DFT results

DFT-r2SCAN run on HfGe2/Cd2SeTe (001) interface finished: interface energy = -0.28 J/m²